Computed values

Crystal & Case & Method & Remark & Result \\
\hline
(101) surface of α-cristobalite SiO$_{2}$ with 4.9 Q³ silanols per nm² & reaction O-SiH2(NEt2)* + H2O2 → O-SiH2(OOH)* + HNEt2 (co-reactant's ligand exchange; following O-H* + SiH2(NEt2)2 → O-SiH2(NEt2)* + HNEt2; the grafted Si is bonded to one O of the surface), periodic cell with a 1.63 nm² cross section & HSE06-D3(BJ)//r2SCAN+rVV10 with a CCSD(T) cluster correction & r2SCAN+rVV10 missed its lab check on barriers; other bonds change too & intrinsic activation energy (adsorbed state to transition state) 0.49 eV; TS energy relative to isolated reactants -0.14 eV; ΔE‡_rev (adsorbed products → TS) 0.90 eV; overall barrier height including desorption, max(E$_{j}$ − E$_{i}$) over all states i and later states j 0.76 eV \\
Ge(100) 2×1 with both atoms of every dimer bearing one Br & etch step (*Ge)2GeBr2 + Br(g) → (*Ge)GeBr3 + *Ge• (Br• breaking the Ge-Ge back bond; once the site has reacted with 1 Br2), lateral cell area of 1.28 nm² & HSE06-D3(BJ)//r2SCAN+rVV10 & this method missed its lab check on barriers; includes the strain of a crowded layer; its electronic state is in doubt; one ligand starts as a bridge to another atom; other bonds change too; semilocal DFT tends to lower or remove radicals' barriers & barrier height measured from the adsorbed state 0.41 eV; reverse barrier from an intermediate 1.42 eV; E$_{a}$,overall (largest rise from any state to a later one) 0.81 eV \\
Si(100)-2×1 with the dangling bond of every dimer atom saturated by one F & etch step (*Si)2(*SiF)SiF → the surface without it + SiF2(g) (SiF2 leaving, with its neighbour's F; biaxially strained by -2%), periodic slab with a lateral area of 1.14 nm² & HSE06-D3(BJ)//r2SCAN+rVV10 & r2SCAN+rVV10 missed its lab check on barriers; for the first to leave a perfect terrace; the products lie above the transition state; the saddle covers only part of the step & activation energy E$_{a}$ 2.12 eV; maximum energy increase from any state to any later state along the reaction path, counting desorption 4.58 eV \\
a-Si$_{3}$N$_{4}$ with 4.3 NH$_{2}$/nm² and 4.3 NH/nm² & etch step (*N)2(*NH)Si(OH) + H2O(g) → (*N)2Si(OH)2···*NH2 (H2O adding across the Si-N back bond (to *NH), with a neighbouring group of the surface as the proton's relay), reacting Si with initial Si–O 1.64 Å and Si–N 1.71, 1.79 and 1.86 Å, 1.16 nm² supercell & rev-vdW-DF2//r2SCAN+rVV10 & r2SCAN+rVV10 missed its lab check on barriers; its edge-sharing tetrahedra may be unusually reactive; one patch of a glass that a learned potential made; one site of one small amorphous model; other bonds change too; the surface is metastable, as it has a lower form & barrier height ΔE‡ above the adsorbed pre-reaction complex 2.46 eV; TS energy relative to isolated reactants 1.75 eV; reverse barrier 4.08 eV \\